Computed values

With DFT-r2SCAN, we obtain for ordered BaSe₀.₂₅Te₀.₇₅ (Cmmm) (ε_biax = +1.6% in the (001) plane, all other strains zero) an average nearest-neighbor distance of 3.483 Å, a d_min(Te–first shell) of 3.510 Å and a longest Te bond length in the first coordination shell of 3.602 Å.
With DFT-r2SCAN, we obtain for YTiO (P4/nmm) (using the ScTiO cell parameters) an average nearest-neighbor distance of 2.240 Å and a mean Y-site bond distance (CN = 5) of 2.268 Å.
With DFT-HSE06, we obtain for SrSn₂S₃ (I4/mmm) (using the CaSn₂S₃ cell parameters) an average nearest-neighbor distance of 2.844 Å and a mean Sr-site bond distance (CN = 6) of 2.911 Å.
Calculations on Pb₃GeS₃Se (R3m) (using the Pb₃SnS₃Se cell parameters) with DFT-HSE06 yield an average nearest-neighbor distance of 2.857 Å and a mean Ge-site bond distance (CN = 6) of 2.858 Å.